Within LDA on r²SCAN+rVV10 geometries, a slab model of the monoclinic HfO₂ (1̄01) surface (P21/c, free-standing, 8 cation layers) (with 3 × (O replaced by 2 F) on each face per 35 Å² cell) (remark: not checked against measurements) is found to have a surface energy σ (mean of both faces, relative to the crystal and free HF and H2O at 0 K) of -0.96 J/m2, an energy with respect to the bulk monoclinic (P21/c) phase and isolated HF and H₂O molecules at 0 K of -258.6 meV per cation, an E_sub per substitution of 2 F for one O on the pristine slab, using HF and producing H₂O (negative when energetically favoured) of -1.926 eV and an absolute vacuum-level difference between the two surfaces of 0.01 eV.
a free-standing (100) film of 6 cation layers cut from polar orthorhombic (Pca21) Hf0.5Zr0.5O2 (polar axis c, Hf and Zr in alternate planes, with 1 × (O replaced by NH) on each face per 26 Å² cell) was studied in r²SCAN+rVV10 (remark: not checked against measurements), where its surface energy σ (mean of both faces, relative to the crystal and free NH3 and H2O at 0 K) equals 2.54 J/m2, its energy with respect to the bulk monoclinic (P21/c) phase and isolated NH₃ and H₂O molecules at 0 K equals 711.2 meV per cation, its relative energy of the parent bulk polymorph, referenced to bulk monoclinic P21/c equals 38.7 meV per cation and its reaction energy relative to the bare film per O replaced by NH, with NH₃ consumed and H₂O released (negative if favorable) equals 1.053 eV.
Within PBEsol on r²SCAN+rVV10 geometries, a free-standing ZrO₂ slab (parent phase: tetragonal P42/nmc, orientation: (100), cation layers: 5) (indexed on a 3.6 × 3.6 × 5.2 Å cell, bare) (remark: not checked against measurements) is found to have a surface energy σ (mean of both faces) of 1.51 J/m2, an energy with respect to the bulk monoclinic (P21/c) phase of 785.8 meV per cation, a relative energy of the parent bulk polymorph, referenced to bulk monoclinic P21/c of 78.7 meV per cation and an absolute vacuum-level difference between the two surfaces of 0.00 eV.
Within PBEsol on r²SCAN+rVV10 geometries, a free-standing slab model of the anatase (I41/amd) TiO₂ (101) surface containing 4 cation layers (2×1 cell, with 1 H2O taken up on each face per 39 Å² cell) (remark: the same calculation in r2SCAN+rVV10 missed its lab check) is found to have a surface energy σ (mean of both faces, relative to the crystal and free H2O at 0 K) of 0.23 J/m2 and an energy of adsorption on the initially bare film, per H₂O (negative when energetically favoured) of -0.846 eV.
Within RPBE//rev-vdW-DF2, a (111) slab of titanium monosilicide (Pnma, orthorhombic) (outer planes as cut: Ti/Ti/Si/Ti at depths of 0.0/0.3/0.5/0.7 Å, axes: 6.5 × 3.6 × 5.0 Å) (remark: not checked against measurements) is found to have a surface energy σ (at mid-range chemical potentials) of 2.43 J/m2.
A (011) slab of dinickel silicide (Pnma, orthorhombic) (outer planes as cut: Ni2/Ni2/Ni2/Ni2 at depths of 0.0/0.9/1.2/2.0 Å, axes: 5.0 × 3.7 × 7.0 Å) was studied in RPBE//rev-vdW-DF2 (remark: not checked against measurements), where its surface energy σ (at mid-range chemical potentials) equals 2.69 J/m2.
Within RPBE on rescaled PBEsol geometries, the (5 -1 1) surface of TiN (Fm-3m) (unreconstructed, vicinal to (100), lowest-energy edge termination in PBEsol at midway chemical potentials, whose least coordinated atom is N with 3 neighbours, with 0.5 more N atoms per period than the crystal and its terraces would have) (remark: not checked against measurements) is found to have a surface energy σ (chemical potentials midway between the pure elements' limits) of 1.61 J/m2.